First-principles data

compound	space group	functional	remark	average altermagnetic splitting ⟨ΔE⟩ from HSE06 [eV]
Sr2Cu(SeO3)2Cl2	P21/c	a test of r²SCAN's magnetic order (no splitting calculated)	not an altermagnet	0.000